Computed values

Crystal	Space group	System	Theory	Remark	Result
Nb2AsP	Pc	[100], [010] shear strain component = +5.4%	r2SCAN+D3(BJ)	-	calculated energy band gap 0.00 eV
RuPtO4	Cmmm	biaxially strained by +2.4% in the (001) plane, cell otherwise fixed	r²SCAN	without LO-TO splitting	top zone-centre optical mode 661 1/cm
SrW2O6	C2/m	biaxial ε∥ = -1.5%, (001) plane	BLYP	-	atomic volume 14.7 Å³/atom
PbCdSe2	P-4m2	-	rVV10+SOC	-	atomic volume 34.8 Å³/atom
GaSn3C3N	Pm	-	PBEsol	-	calculated minimum direct band gap 0.510 eV
LuTaSe4	P2/c	-2% uniaxial strain along [010]	PET-OMat-S (machine-learned potential)	-	atomic volume 24.6 Å³/atom
TaRhPt	P63/mmc	-	PBEsol+DMFT	-	calculated energy band gap 0.00 eV
TaNb2N3	Cm	-	HISS	-	near-Fermi-level density of states (DOS, window half-width ≈ 0.2 eV) 0.023 states/eV per atom